With r2SCAN, we obtain for Al3 Co4 Ga3 Pt2 (Pmmm) (SL with (m, n) = (1, 1)) an average distance from Al to its 13 nearest neighbors of 2.650 Å.